Simulation summary

HfSn3S6Se2 in C2/m
functional: DFT-PBEsol
elastic Debye temperature: 248.7 K